First-principles data

compound, symmetry, theory, remark, result
hexagonal Mn5Si3, -, rVV10, in its own antiferromagnetic order, magnetic moment 0.00 μB per atom
1T-chromium ditelluride, P-3m1, optB88-vdW, -, atomic volume 26.1 Å³/atom